Computed values

compound, system, theory, remark, initial-state chemical shift of the In 1s binding energy from its mean in the defect-free film [eV], defect-induced initial-state shift in the In 1s binding energy of the same atom [eV]
a-InGaZnO4 (cooling rate 270 K/ps), "In atom (bonded to 5 O; to 4 O without the defect; 2.86 Å from the defect) at interstitial H (charge -1; as a hydroxyl; nearest metals Ga at 2.3 Å, Ga at 2.6 Å, In at 2.9 Å, Ga at 2.9 Å and Zn at 3.0 Å)", DFT (r2SCAN), "not checked against measurements; a learned potential made the glass; metals trap two of the electrons, and in HSE06 such forms are almost never as stable as charge +1; includes a lasting rearrangement of the glass; without the cell's charged background, about 0.2 eV higher per unit of positive charge; with the core hole its sign may differ", -0.10, -0.15
amorphous In-Ga-O with In:Ga = 3:1, "In atom (bonded to 6 O; 2.72 Å from the defect) at interstitial H (charge +1; as a hydroxyl; nearest metals In at 2.5 Å, In at 2.7 Å, In at 2.7 Å, Ga at 2.8 Å and Ga at 2.9 Å)", DFT (r2SCAN), "not checked against measurements; a learned potential made the glass; includes a lasting rearrangement of the glass; without the cell's charged background, about 0.2 eV higher per unit of positive charge; with the core hole its sign may differ", -0.04, 0.17